[RPBE] N at the (11-22)[1-100] symmetric tilt grain boundary in hcp Ru, one solute atom per 0.95 nm² (remark: the same calculation in r2SCAN missed its lab check): segregation energy from an interstitial site in bulk Ru (negative if bound) (most stable site) = -0.63 eV